Calculated properties

HSE06 run on oxygen vacancy near the a-Al₂O₃/β-Ga₂O₃(2̄01) interface, 1.0 Å into the amorphous Al2O3 from interface 2 (remark: one site in one model; shallow levels aren't counted; a lower structure may be missing) finished: stable charge across the gap of β-Ga2O3 = 2 e